First-principles data

r2SCAN+U+rVV10 run on Sn2VBr6 [P2_1/c, #14] finished: average Sn Bader charge = 1.19 e, average V Bader charge = 1.34 e, average Br Bader charge = -0.62 e
DFT (r2SCAN) run on Ca3CePu2N6 [C2/m] finished: average Ca Bader charge = 1.46 e, average Ce Bader charge = 1.96 e, average Pu Bader charge = 2.00 e, average N Bader charge = -1.72 e
r2SCAN+U run on Ca2NiMnO6 [P312, #149] finished: average Ca Bader charge = 1.63 e, average Ni Bader charge = 1.49 e, average Mn Bader charge = 1.96 e, average O Bader charge = -1.12 e
r2SCAN+U run on MnFe2(PO4)3 [C2/c, #15] finished: average Mn Bader charge = 1.94 e, average Fe Bader charge = 2.05 e, average P Bader charge = 3.90 e, average O Bader charge = -1.48 e
DFT (r2SCAN) run on W8Mn [I4/mmm, #139] finished: average W Bader charge = -0.03 e, average Mn Bader charge = 0.25 e
r2SCAN+rVV10 run on C6H14N8O4S2 [C2/c] finished: average C Bader charge = 1.47 e, average H Bader charge = 0.51 e, average O Bader charge = -1.29 e, average N Bader charge = -1.34 e, average S Bader charge = -0.03 e
r2SCAN+rVV10 run on Fr2TlAgI6 [Fm-3m, #225] finished: average Fr Bader charge = 0.85 e, average Tl Bader charge = 0.75 e, average Ag Bader charge = 0.42 e, average I Bader charge = -0.48 e
r2SCAN+rVV10 run on C19H14IN [P-1, #2] finished: average C Bader charge = 0.03 e, average H Bader charge = 0.05 e, average N Bader charge = -1.37 e, average I Bader charge = 0.10 e
DFT (r2SCAN) run on La2RuPd3As4 [P-4m2, #115] finished: average La Bader charge = 1.62 e, average Ru Bader charge = -0.28 e, average Pd Bader charge = -0.47 e, average As Bader charge = -0.39 e
r2SCAN+U run on Tl2InNpI6 [R3] finished: average Tl Bader charge = 0.64 e, average In Bader charge = 0.68 e, average Np Bader charge = 1.85 e, average I Bader charge = -0.63 e
DFT (r2SCAN) run on Ba2H2BrCl [P4mm, #99] finished: average Ba Bader charge = 1.52 e, average H Bader charge = -0.71 e, average Br Bader charge = -0.79 e, average Cl Bader charge = -0.83 e
DFT (r2SCAN) run on Sc3Pd2PtIn3 [P-62m, #189] finished: average Sc Bader charge = 1.59 e, average Pd Bader charge = -1.53 e, average Pt Bader charge = -1.56 e, average In Bader charge = -0.05 e
DFT (r2SCAN) run on LaOsSi [P4/nmm, #129] finished: average La Bader charge = 1.27 e, average Os Bader charge = -1.37 e, average Si Bader charge = 0.09 e
r2SCAN+U run on K2CuPu3O12 [P-1] finished: average K Bader charge = 0.90 e, average Cu Bader charge = 1.27 e, average Pu Bader charge = 2.76 e, average O Bader charge = -0.94 e
r2SCAN+rVV10 run on La4BiSeS2 [P2/m, #10] finished: average La Bader charge = 1.55 e, average Bi Bader charge = -1.57 e, average Se Bader charge = -1.45 e, average S Bader charge = -1.59 e
r2SCAN+U+rVV10 run on Fr2WI6 [Fm-3m] finished: average Fr Bader charge = 0.83 e, average W Bader charge = 1.44 e, average I Bader charge = -0.52 e
DFT (r2SCAN) run on Sr2SnN2 [Cmce] finished: average Sr Bader charge = 1.45 e, average Sn Bader charge = 0.59 e, average N Bader charge = -1.74 e
r2SCAN+rVV10 run on LiTlSnTe2 [C2/m, #12] finished: average Li Bader charge = 0.87 e, average Tl Bader charge = 0.43 e, average Sn Bader charge = 0.60 e, average Te Bader charge = -0.95 e
DFT (r2SCAN) run on ZnSiO3 [Ibam, #72] finished: average Zn Bader charge = 1.37 e, average Si Bader charge = 3.34 e, average O Bader charge = -1.57 e
DFT (r2SCAN) run on Ni7Zn2Ga3 [Fmmm, #69] finished: average Ni Bader charge = -0.22 e, average Zn Bader charge = 0.26 e, average Ga Bader charge = 0.34 e
DFT (r2SCAN) run on Ba2Sr3CaMg2Si4O16 [P3m1, #156] finished: average Ba Bader charge = 1.62 e, average Sr Bader charge = 1.62 e, average Ca Bader charge = 1.63 e, average Mg Bader charge = 1.77 e, average Si Bader charge = 3.30 e, average O Bader charge = -1.65 e
DFT (r2SCAN) run on TiV [Pm, #6] finished: average Ti Bader charge = 0.49 e, average V Bader charge = -0.49 e
DFT (r2SCAN) run on V5Ru4Pt [P4/mmm, #123] finished: average V Bader charge = 1.12 e, average Ru Bader charge = -1.10 e, average Pt Bader charge = -1.18 e
DFT (r2SCAN) run on Pd5Zn [R32, #155] finished: average Pd Bader charge = -0.12 e, average Zn Bader charge = 0.59 e